Simulation summary

DFT (r2SCAN) gives tetragonal (P42/nmc) Hf0.5Zr0.5O2 with Ca on 6.25% of the cation sites and Ta on 12.5% of the cation sites (stress-free, one quasi-random Hf13Zr13Ta4Ca2O64 cell) (remark: not checked against measurements; the tetragonal cell is distorted, and is tetragonal only on average) a short lattice constant of the pseudocubic cell of 5.082 Å, a pseudocubic lattice parameter bpc, with apc ≤ bpc ≤ cpc of 5.102 Å and a longest pseudocubic lattice constant of 5.308 Å.
RPBE predicts that an intact Si–O bond close to the SiO2/polar-face 4H-SiC interface in model 3 (0.2 Å into the amorphous SiO2 from interface 1, the Si face, (0001), of 4H-SiC against SiO2, total charge 0, reaction: Si-O + HF → Si-F + H-O) (remark: one path at one site in one model; not checked against measurements) has an energy of the initial state with respect to the neutral site plus free HF of 0.32 eV, a transition-state energy relative to the isolated neutral site and gas-phase HF of 1.07 eV and a relative energy of the final state (zero: separated neutral site and HF gas molecule) of -0.57 eV.
RPBE gives the oxygen–vacancy complex (O_i–V_Ni) in Ni5Al3 in Cmmm (Ni vacancy at Wyckoff 2a, a < b setting) (remark: not checked against measurements; a lower pair with a displaced host atom isn't counted) a ΔEf relative to the most stable O site (Ni-rich limit set by E_f = 0 for a native defect) of 0.74 eV, a ΔEf relative to the most stable O site (Al-rich limit set by E_f = 0 for a native defect) of 0.74 eV and a ΔEf relative to the most stable O site (midpoint chemical potentials) of 0.74 eV.
r²SCAN + T-matrix and Boltzmann transport predicts that manganese incorporated on the zinc sublattice in ZnInGaO4 in R3m (ordered structure, charge state +1, 4 unpaired electrons, phonon-carrier scattering neglected, directionally averaged) (remark: this method missed its lab check on dopants that give free carriers; the defect's scattering is probably a little low; leaves out scattering by the defect's spin or reorientation; the real, disordered material conducts heat much less well) has a number density of defects degrading the 300 K lattice thermal conductivity by 10% of 1.1e+20 cm⁻³.